First-principles data

## AuAl (P2_1/m, no. 11), jump of one matrix aluminum atom into an adjacent vacant aluminum site, migration between crystallographically equivalent 2e Al sites (shortest contact 2.61 Å, to Au), jump length 3.43 Å, jump vector [0, -1, 0] in units of the cell vectors, β = 92° setting
RPBE results
remark: not checked against measurements; the jump passes through an intermediate minimum
energy barrier: 0.47 eV

## reaction Al(C2H5)(acac)* → Al(C2H5)* + acac* on Al-terminated θ-CuAl2(001), acac: acetylacetonate
harmonic transition-state theory on rev-vdW-DF2 results
remark: this method missed its lab check on barriers; DFT didn't follow the whole path
log10 of the forward rate constant in s⁻¹ (200 °C): 3.4
log10 of the forward rate constant in s⁻¹ (300 °C): 5.0
log10 of the forward rate constant in s⁻¹ (400 °C): 6.1

## cyclo[CH(O)CHCH2CH2CHCH]* → cyclo[CH(O)CHCH2CHCHCH]* + H* on Rh(211)
rev-vdW-DF2 results
remark: this method missed its lab check
activation barrier from the adsorbed reactant: 0.26 eV

## gas-phase dissociation GaH3(NMe3)⁻ (in loosely held pieces) → GaH3⁻ + NMe3
ωB97M-V//ωB97X-D3(BJ) results
remark: not checked against measurements; the ion is at best metastable; a dipole-bound anion wouldn't show in this basis
dissociation energy at 0 K: 0.17 eV

## cyclo[CH(SiH2)CHCHCHCH]* → cyclo[CH(SiH)CHCHCHCH]* + H* on the Si-terminated (110) surface of Mo3Si
harmonic transition-state theory on r2SCAN+rVV10//rev-vdW-DF2 results
remark: the same calculation in rev-vdW-DF2 missed its lab check on barriers
log10 of the forward rate constant in s⁻¹ (200 °C): 10.7
log10 of the forward rate constant in s⁻¹ (300 °C): 11.5
log10 of the forward rate constant in s⁻¹ (400 °C): 12.0
log10 of the backward rate constant in s⁻¹ (300 °C, per site at unit coverages): 13.1

## AlAs (F-43m), interstitial He at the intrinsic stacking fault on (111), charge 0
HSE06 on r2SCAN geometries results
remark: not checked against measurements
segregation energy (on the lowest site in the fault, negative if bound): -0.174 eV

## clean (0001) surface of ruthenium, Cl atom (in C2H6ClSi; bonded to Si, and to Ru of the surface) of reacted SiMe2Cl2 (split into C2H6ClSi (on Ru) and Cl (on Ru)), adsorbate coverage of 0.99 per nm²
r2SCAN+rVV10 results
remark: other products may be lower
bond length Cl-Si: 2.24 Å
bond length Cl-Ru (to the surface): 2.49 Å
height above the adsorbate-free surface's top heavy atom: 2.5 Å

## Si(100)-(2×1) with two Cl atoms per dimer, one at each end, surface Si atom (bonded to 3 Si, and to C of the adsorbate; 1.9 Å below the adsorbate-free surface's top heavy atom) beside reacted HfCp2Me2 (split into C11H13ClHf (with Cl from the slab, with no bond to the surface) and CH3 (on Si)), adsorbate coverage of 0.85 per nm²
HSE06 ΔSCF on r2SCAN+rVV10 geometries results
remark: its lab check passed, but had no case like this; other products may be lower
core-level Si 2p3/2 binding energy (from the vacuum level of the adsorbate-free surface, calibrated to one measured line): 105.21 eV
core-level Si 2p3/2 binding-energy shift (relative to the substrate's own line): 0.14 eV